Computed values

Q: What does optB88-vdW//r2SCAN+rVV10 give for the reaction [C5H7O2]* + Zr(NMe2)4 → NMe2* + [C5H7O2]Zr(NMe2)3* (Zr(NMe2)4 = tetrakis(dimethylamido)zirconium) at a full inhibitor layer of acetylacetone (enol) (bound by Hacac → C5H7O2* + ½ H2; 2.7 per nm²) on W(110) (clean surface) (1.48 nm² cell) (remark: not checked against measurements)?
A: The reaction energy (from the separated reactants to the adsorbed products) is 0.45 eV.

Q: What does rev-vdW-DF2 give for CH3C(O)C(CH)CH2* dissociation to CH2C(CH)C(CH2)O* + H* at the (10-11) surface of ruthenium (remark: not checked against measurements)?
A: The reaction energy (each species adsorbed separately) is -0.24 eV.

Task: estimate the HSE06-D3(BJ)//r2SCAN+rVV10 result for the ligand transfer F* + SiCl2(CH3)2 → Cl* + SiFCl(CH3)2, which hands Cl to a top Mg atom (originally bonded to 5 F) on (110) MgF2 surface (1.58 nm² cell) (remark: not checked against measurements; the ligand ends on another atom).
Answer: reaction energy (from the separated reactants to the separated products) -0.15 eV and desorption energy of the gaseous product 0.85 eV

Q: What does optB88-vdW//rev-vdW-DF2 give for the reaction Mo(CH2CHCH2)Cp(CO)2* + O* → Mo(cyclo[CCHCHCHCH])(CH2CHCH2)(CO)2* + OH* on Mo(111) (remark: this method puts whole depositions too far uphill)?
A: The reaction energy (each species adsorbed separately) is -0.50 eV.

Task: estimate the r2SCAN+rVV10//rev-vdW-DF2 result for CCHCHCCHC(C)O* dissociation to CCHCHCCHCC* + O* at the (211) surface of rhodium (remark: not checked against measurements; the slab's lower magnetic state isn't used).
Answer: reaction energy (each species adsorbed separately) -0.22 eV

Task: estimate the rev-vdW-DF2//r2SCAN+rVV10 result for the reaction O-SiMe3* + OH → O-SiMe2(OH)* + Me (ligand's substitution by a radical; following O-H* + SiMe3(NMe2) → O-SiMe3* + HNMe2; the grafted Si is bonded to one O of the surface) on α-cristobalite SiO2(101) with 4.9 Q3 silanols (single Si-OH) per nm² (1.63 nm² cell) (remark: not checked against measurements; other bonds change too).
Answer: reaction energy (from the separated reactants to the separated products) -1.76 eV, reaction energy (from the separated reactants to the adsorbed products, before desorption) -2.01 eV and desorption energy of the gaseous product 0.25 eV